When Ba7ZnSn12O32 in Cm is calculated with r²SCANh, the formation energy per atom is -2.19 eV per atom. When Zr (α (hcp), P63/mmc) is measured, the mean surface energy is 1.9 J/m². We ran r2SCAN on the (310) surface of β-Zr in Im-3m and found that its surface energy σ is 1.58 J/m^2. We ran r2SCAN on Pt7ZnGe2 in No. 139 and found that its formation energy per atom is -0.40 eV per atom. We ran r²SCAN+rVV10 on Pr4OsAg in F-43m (remark: 4f moments left out) and found that its net spin moment is 0.00 μ_B/atom. When ScCuGe in No. 189 is calculated with r2SCAN, the net spin moment is 0.00 μ_B/atom. We ran r2SCAN on the (001) surface of Tl2PbBi in P4mm (another cut) and found that its surface energy σ is 0.29 J/m^2. We ran r²SCAN+U on α-MnMoO4-type CrVO4 and found that its net spin moment is 0.00 μ_B/atom. We ran r2SCAN on the (100) face of Y2HfO5 in No. 63 and found that its surface energy σ is 0.97 J/m^2. We ran a search for hops corrected in HSE06 (with a learned potential, which alone relaxed some or all structures) on SrLaMnTaO6 in No. 7 and found that its E_m (H_i, 3D, HSE06) is 0.649 eV. When clinopyroxene ZnSiO3 in C2/c is calculated with r2SCAN, the elongation of the Wulff shape is 1.43, the equilibrium morphology flatness is 1.18, the dominant facet family's share of the equilibrium crystal shape (ECS) area is 23 %, the average surface energy of the equilibrium crystal shape is 1.08 J/m^2, the 5 nm particle formation energy is -2.364 eV per atom and the degree of sphericity of the equilibrium crystal habit is 0.91. When the (0001) face of MgAuIn in No. 189 is calculated with r²SCAN+rVV10, the surface energy σ is 0.95 J/m^2. When InSiTe3 in No. 162 is calculated with a fit to the RPA's screening (on r²SCAN's bands), the inverse screening length μ is 1.17 Å⁻¹. We ran r2SCAN on the (10-1) face of LuBi15O24 in No. 1 and found that its surface energy σ is 0.23 J/m^2. We ran r²SCAN+rVV10 on the (110) surface of Zn3SeS2 in Cmc21 and found that its semi-local DFT electron affinity (EA) is 3.67 eV and its E_vac − E_VBM (semilocal DFT) is 6.15 eV. We ran r2SCAN on shandite-type Pd3Tl2S2 and found that its net spin moment is 0.00 μ_B/atom. We ran the study of adsorption in HSE06+D4 (starting from r²SCAN's structures) on the (10-11) face of Rh4AlSi3 in No. 146 and found that its ΔE_H* (HSE06+D4) is -0.20 eV.